formula & space group & case & functional & remark & theoretical E$_{gap}$ [eV] & experiment \\
\hline
cesium yttrium bromide (CsY$_{2}$Br$_{7}$) & Cmmm & - & TPSSh & - & 3.81 & - \\
niobium molybdenum oxide (NbMo$_{2}$O$_{6}$) & P4$_{2}$/mnm & (100) plane strained biaxially by +3%, remaining dimensions unchanged & DFT (r2SCAN) & - & 0.00 & - \\
molybdenum chromium niobium nitride (Mo$_{2}$CrNbN$_{4}$) & P-3m1 & - & TM & - & 0.00 & - \\
C$_{2}$H$_{6}$N$_{10}$S$_{2}$ & P-1 & at 4.5 GPa & HSE06+D3(BJ) & doubtful: the cell isn't fully relaxed & 3.05 & - \\
KCoF$_{3}$ (potassium cobalt fluoride) & P4/mmm & - & SCAN & - & 1.02 & - \\
ordered Mg$_{0.25}$Zn$_{0.75}$WO$_{4}$ & C2 & - & hybrid DFT (HSE06) & - & 4.44 & - \\
lithium ruthenium oxide (LiRuO$_{3}$) & R-3m & - & DFT (r2SCAN) & - & 0.00 & - \\
lanthanum gold silicide (La$_{2}$Au$_{6}$Si) & P-3m1 & - & DFT (r2SCAN) & - & 0.00 & - \\
Sn8Si7C & R3m & at 1 GPa & WC & - & 0.00 & - \\
Al$_{3}$As$_{3}$BSb & Amm2 & -2% axial strain in the [001] direction & GLLB-SC & - & 1.32 & - \\
Ge$_{2}$I$_{6}$Sr & C2/m & -2% (001) biaxial strain & DFT (LDA) & - & 2.19 & - \\
lead cadmium sulfide (Pb$_{3}$CdS$_{4}$) & P-43m & - & GW (G0W0 from HSE06) & - & 1.65 & - \\
IrRh$_{2}$Co$_{2}$Pt$_{3}$ intermetallic & Fmmm & constrained to the IrRh$_{2}$Co$_{2}$Ni$_{3}$ lattice & DFT (PBEsol) & - & 0.00 & - \\
CoAsS & P213 & - & HSEsol & - & 1.68 & CoAsS (cobaltite, Pca21): band gap = 0.5 eV \\
AuRbSe$_{2}$Te & C2/c & constrained to the CsAuTeSe$_{2}$ lattice & PBEsol+D3 & - & 0.17 & - \\
NiAs-type barium oxide & P6$_{3}$/mmc & -0.8% (11-20) biaxial strain & hybrid DFT (HSE06) & - & 3.83 & unstrained BaO (rocksalt, Fm-3m): band gap = 4.0 eV \\
TiOsFeAl intermetallic & F-43m & (001) plane strained biaxially by +3.6%, remaining dimensions unchanged & WC & - & 0.00 & - \\
ordered TaGa$_{0.75}$Al$_{0.25}$ & Pmm2 & +1% axial strain in the [001] direction & HISS+SOC & - & 0.00 & - \\
C$_{16}$H$_{11}$ClO & P1 & +0.75% axial strain in the [010] direction & r2SCAN+rVV10 & - & 2.36 & - \\
Ge$_{2}$Ni$_{4}$Si$_{2}$Zr$_{3}$ & Immm & - & HISS & - & 0.00 & - \\
C30H36Br2N2O4 & P-1 & - & r2SCAN+D3(BJ) & - & 2.01 & - \\
BaSrGa6AlIn & Imm2 & +2% biaxial strain in the (010) plane, other dimensions held & DFT (r2SCAN) & - & 0.00 & - \\
O$_{6}$RaSb$_{2}$ & P-31m & -1.5% (0001) biaxial strain & SCAN0 & - & 5.90 & - \\
infinite-layer LaNiO$_{2}$ & - & +2.4% axial strain in the [001] direction & hybrid DFT (HSE06) & - & 0.00 & - \\
magnesium lead sulfide (MgPb$_{3}$S$_{4}$) & C2/m & -1% (001) biaxial strain & hybrid DFT (HSE06) & - & 1.14 & - \\
Ni$_{2}$SiO$_{4}$ (nickel orthosilicate) & Fd-3m & at 10 GPa & mBJ & - & 4.41 & - \\
SiSn & P3m1 & - & B1WC & - & 1.11 & - \\
SrLaLiSTe2 & Cmcm & - & hybrid DFT (HSE06) & - & 1.68 & - \\
FeCo2Pd & P3m1 & - & hybrid DFT (HSE06) & - & 0.00 & - \\
Sb$_{2}$SnTe$_{4}$ & R-3m & +1.5% axial strain in the [1-100] direction & TPSS & - & 0.23 & - \\
ordered ZnSe$_{0.2}$Te$_{0.8}$ & Cm & ε = +3% along [001], all other strain components zero & TASK & - & 2.25 & - \\
lithium mercury indium sulfide (LiHg$_{2}$InS$_{4}$) & Pmn2$_{1}$ & - & DFT (PBEsol) & - & 0.88 & - \\